At the HSE06-D3(BJ)//r2SCAN+rVV10 level, the reaction GeH4(g) → GeH3* + H* (dissociative adsorption) at neighbouring atoms of two dimers in one row (bare Si and bare Si) on otherwise hydrogen-terminated Si(001) 2x1 surface (surface cell area 2.36 nm²) (remark: not checked against measurements) shows an E_ads of the unreacted molecule (negative = bound) of -0.23 eV and an energy of reaction, from isolated reactants to product of -2.74 eV.

At the ωB97M-V//r2SCAN+rVV10 level, the reaction Sn-O-H* + Hf(NMe2)4 → Sn-O-Hf(NMe2)3* + HNMe2 (next cycle's ligand exchange; following O-H* + SnCl4 → O-SnCl3* + HCl and then O-SnCl3* + H2O → O-SnCl2(OH)* + HCl and then O-SnCl2(OH)* + H2O → O-SnCl(OH)2* + HCl and then O-SnCl(OH)2* + H2O → O-Sn(OH)3* + HCl; the grafted Sn is bonded to one O and one OH of the surface) on α-cristobalite SiO2(101) with 4.9 single Si-OH groups per nm² (surface cell area 1.63 nm²) (remark: not checked against measurements) shows an E_ads of the unreacted molecule (negative = bound) of -2.67 eV.